DFT results

- ScRh2Sn2 (Pmmn): DFT-r2SCAN transport spin polarisation P_t (negative for minority spin) 0.00 %, smallest unscreened plasma frequency for any polarisation direction 2.59 eV, ω_p (maximum over directions) 4.50 eV, bulk resistivity times mean free path, ρ_0λ 21.7 10⁻¹⁶ Ω m², minimum ρλ over the transport axes 16.1 10⁻¹⁶ Ω m², ρ_0λ along the worst transport axis 45.8 10⁻¹⁶ Ω m²
- Fe3Ir13 (Im-3m): DFT-r2SCAN transport spin polarisation P_t (negative for minority spin) 3 %, smallest unscreened plasma frequency for any polarisation direction 4.54 eV, ω_p (maximum over directions) 4.54 eV, bulk resistivity times mean free path, ρ_0λ 10.2 10⁻¹⁶ Ω m², minimum ρλ over the transport axes 10.2 10⁻¹⁶ Ω m², ρ_0λ along the worst transport axis 10.2 10⁻¹⁶ Ω m²